Calculated properties

Formula & Case & Functional & Remark & Initial-state contribution to the In 1s binding energy shift from the average over In atoms in the defect-free film [eV] & In 1s binding energy shift in the initial-state approximation, relative to the same atom without the defect [eV] \\
\hline
amorphous In-Ga oxide (In:Ga = 3:1) & In atom (bonded to 6 O; 3.71 Å from the defect) at an O vacancy (charge +2; the missing O was bonded to 2 In and 2 Ga; nearest metals Ga at 2.3 Å, In at 2.3 Å, Ga at 2.4 Å, In at 2.6 Å and Ga at 3.4 Å) & DFT-r2SCAN & not checked against measurements; a learned potential made the glass; includes a lasting rearrangement of the glass; without the cell's charged background, about 0.2 eV higher per unit of positive charge; with the core hole its sign may differ & -0.09 & 0.29 \\
amorphous In-Zn-O with In:Zn = 5:1 & In atom (bonded to 5 O; to 6 O without the defect; 2.68 Å from the defect) at an O vacancy (charge +2; the missing O was bonded to 4 In; nearest metals In at 2.4 Å, In at 2.4 Å, In at 2.6 Å, In at 2.7 Å and In at 3.6 Å) & DFT-r2SCAN & not checked against measurements; a learned potential made the glass; without the cell's charged background, about 0.2 eV higher per unit of positive charge; with the core hole its sign may differ & 0.41 & -0.07 \\